First-principles data

Crystal, Case, Method, Remark, Molybdenum vacancy formation energy [eV], Energy required to form a Mo self-interstitial [eV]
Mo self-diffusion along the coincidence interface of Mo(110) with N-terminated TiN(111), "matched at 14:13 surface cells, rotated by 0.8°, TiN strained by 0.2% and -2.7%", r²SCAN, this method missed its lab check; an idealized interface; may depend on the cell's width, 1.34, 3.19